Calculated properties

With r²SCAN+rVV10, we obtain for Hf0.5Zr0.5O2, polar orthorhombic phase (Pca21) ((101) film, biaxial strain ε = +2%, one quasi-random cation arrangement in a Hf16Zr16O64 cell) an average Bader charge per Hf atom of 2.74 e, an average Bader charge per Zr atom of 2.69 e and an average Bader charge per O atom of -1.36 e.